r2SCAN+rVV10 run on 4H-SiC(0001) surface with one OH group bonded to each topmost Si, reaction O-H* + HfCl4 → O-HfCl3* + HCl, 0.98 nm² cell (remark: not checked against measurements; on the hexagonally stacked one of this polytype's two terraces) finished: reaction energy from the separated reactants to the adsorbed products = -1.43 eV, energy of the separated products relative to the separated reactants = -1.04 eV, product desorption energy = 0.39 eV
r2SCAN+rVV10//rev-vdW-DF2 run on CHCHCCHC* → CCHCCHC* + H* on Ni(111) (remark: not checked against measurements) finished: reaction energy at infinite separation of the adsorbed species = 0.19 eV
rev-vdW-DF2//r2SCAN+rVV10 run on clean (100) surface of TiN, reaction [C5H8O2]H* + RuO4 → [C5H8O2]ORuO2(OH)* at a full inhibitor layer of pivalic acid (bound by tBuCOOH → C5H9O2* + ½ H2; 3.9 per nm²), 1.78 nm² cell (remark: not checked against measurements; the reference layer relaxed to a lower form) finished: reaction energy from the separated reactants to the adsorbed products = -0.78 eV
r2SCAN+rVV10//rev-vdW-DF2 run on the reaction CHCHCHCHCHCHCCH* → CHCHCHCHCHCHCC* + H* on Cu(111) (remark: not checked against measurements) finished: reaction energy at infinite separation of the adsorbed species = 0.13 eV